DFT results

| Formula | Symmetry | Case | Functional | Remark | Total magnetic moment per atom [μB per atom] |
|---|---|---|---|---|---|
| Ni (111) surface | - | 10.0 Å thick film | DFT (PBEsol) | doubtful | 0.64 |
| NiCu2 | - | (111) film, about 13 Å thick, with Pt for the outermost Cu | DFT (PBE) | - | 0.19 |
| L12 MnPt3 (111) surface | - | 8.9 Å thick film | DFT (PBEsol) | - | 1.10 |
| rhombohedral Cd1 Ni1 Se2 | R3m | - | DFT (PBE) | - | 0.25 |
| cubic Cu1 Ni1 | Pm-3m | - | DFT (PBE) | - | 0.11 |
| trigonal Co2 Fe1 (0001) surface | P-3m1 | 18.5 Å thick film | DFT-LDA | - | 1.85 |
| tetragonal Co1 Ni1 Pd1 Pt1 (110) surface | P4mm | 7.5 Å thick film | DFT (PBE) | - | 0.84 |
| orthorhombic Cr1 O4 Ta1 | Cmmm | - | AM05 | - | 0.50 |